Calculated properties

zinc-blende GaAs, Pt interstitial defect, charge +1, spin 1/2, about C1 symmetry, nucleus: As with 4 Ga at 2.46 to 2.54 Å and 1 Pt at 2.62 Å, 4.28 Å from the atom with the most spin / DFT-HSE06 / eQV_zz/h at the ⁷⁵As nucleus: 65.3 MHz / η: 0.22 / Voronoi atomic spin population ρ: 0.040 electrons / p-orbital spin population in the atom's PAW sphere: 0.021 electrons / d-orbital spin population in the atom's PAW sphere: 0.001 electrons